Simulation summary

r2SCAN meta-GGA predicts that tetragonal MnTi2 (space group I4/mcm, #140) has a nearest neighbours (Ti–Mn) of 2.62 Å. r²SCAN+rVV10 predicts that triclinic C8H8N2S (space group P-1, #2) has a nearest neighbours (C–H) of 1.08 Å, a nearest neighbours (C–N) of 1.31 Å and a nearest neighbours (C–S) of 1.69 Å. r2SCAN meta-GGA predicts that tetragonal GaPd8 (space group I4/mmm, #139) has a nearest neighbours (Pd–Pd) of 2.71 Å and a nearest neighbours (Pd–Ga) of 2.73 Å. r²SCAN+rVV10 predicts that tetragonal Rb3GeCl7 (space group P4/mbm, #127) has a nearest neighbours (Ge–Cl) of 2.27 Å and a nearest neighbours (Rb–Cl) of 3.29 Å. r2SCAN meta-GGA predicts that rhombohedral TaBi2LiS6 (space group R3, #146) has a nearest neighbours (Ta–S) of 2.36 Å, a nearest neighbours (Li–S) of 2.51 Å and a nearest neighbours (Bi–S) of 2.69 Å. r²SCAN+rVV10 predicts that triclinic C9H10N4O3 (space group P-1, #2) has a nearest neighbours (H–O) of 0.99 Å, a nearest neighbours (H–N) of 1.01 Å, a nearest neighbours (C–H) of 1.08 Å, a nearest neighbours (C–N) of 1.29 Å, a nearest neighbours (O–N) of 1.32 Å and a nearest neighbours (C–O) of 1.35 Å. r2SCAN meta-GGA gives CaDyReH6 (space group F-43m) a nearest neighbours (Re–H) of 1.77 Å, a nearest neighbours (Ca–H) of 2.53 Å and a nearest neighbours (Dy–H) of 2.53 Å. r²SCAN+U gives tetragonal Cu2Tl2CsF7 (space group I4/mmm, #139) a nearest neighbours (Cu–F) of 1.86 Å, a nearest neighbours (Tl–F) of 2.82 Å and a nearest neighbours (Cs–F) of 2.97 Å. r²SCAN+U predicts that monoclinic MnGdTeO6 (space group C2/c, #15) has a nearest neighbours (Te–O) of 1.89 Å, a nearest neighbours (Mn–O) of 1.94 Å and a nearest neighbours (Gd–O) of 2.30 Å. r2SCAN meta-GGA predicts that monoclinic Co2Zr3Ge4 (space group C2/m, #12) has a nearest neighbours (Co–Ge) of 2.31 Å, a nearest neighbours (Zr–Co) of 2.75 Å and a nearest neighbours (Zr–Ge) of 2.80 Å. r2SCAN meta-GGA gives monoclinic PmCeNa2S4 (space group P2/m, #10) a nearest neighbours (Pm–S) of 2.83 Å, a nearest neighbours (Ce–S) of 2.86 Å and a nearest neighbours (Na–S) of 2.95 Å. r²SCAN+rVV10 predicts that C5H3Ag2N2O5V (space group P-1) has a nearest neighbours (C–H) of 1.08 Å, a nearest neighbours (C–O) of 1.25 Å, a nearest neighbours (C–N) of 1.33 Å, a nearest neighbours (V–O) of 1.61 Å, a nearest neighbours (Ag–N) of 2.26 Å and a nearest neighbours (Ag–O) of 2.26 Å. r2SCAN meta-GGA predicts that Mg4In2Ga5 (space group P2/m) has a nearest neighbours (Ga–Ga) of 2.72 Å, a nearest neighbours (Mg–Ga) of 2.85 Å and a nearest neighbours (In–Ga) of 2.99 Å. r²SCAN+rVV10 gives orthorhombic PtTe2 (space group Cmcm, #63) a nearest neighbours (Pt–Te) of 2.65 Å. r²SCAN+U+rVV10 predicts that tetragonal FeBaI4 (space group I4122, #98) has a nearest neighbours (Fe–I) of 2.64 Å and a nearest neighbours (Ba–I) of 3.48 Å. r2SCAN meta-GGA predicts that tetragonal Co2YBP (space group I4mm, #107) has a nearest neighbours (Co–B) of 2.02 Å, a nearest neighbours (Co–P) of 2.19 Å and a nearest neighbours (Y–P) of 2.88 Å.